Simulation summary

crystal & space group & case & method & remark & result \\
\hline
hafnium dioxide & Pca2_1, no. 29 & Si substituting for Hf paired with an O vacancy, charge +1, spin 1/2, on the O site with 4 Hf at a mean 2.18 Å, about C1 symmetry, nucleus: O with 4 Hf at 2.12 to 2.32 Å, 4.11 Å from the atom with the most spin & DD-PBE0 on HSE06 geometries & the electron may be partly the host's own & isotropic hyperfine parameter a for ¹⁷O -6.78 MHz; ¹⁷O anisotropic HFCC A_aniso (A∥ = A_iso + 2A_aniso) -2.85 MHz; atomic spin population (Voronoi partitioning) 0.047 electrons \\
(101) surface of α-cristobalite SiO2 with 4.9 Q³ silanols/nm² & - & band of the skeletal bend at CH bonded to two C and Mg (the lower in wavenumber of 2 such; 2 modes per cell) at the reacting site after the step O-SiMe3* + MgCp2 → O-Mg(C5H5)* + Si(C5H5)Me3 (earlier: SiMe3(NMe2) binds at O-H and loses NMe2 as HNMe2), simulation cell of 1.6 nm² & rev-vdW-DF2 & such values missed their lab check in r2SCAN+rVV10; the product may have lower forms & intensity-weighted centroid of the harmonic frequencies 623 1/cm \\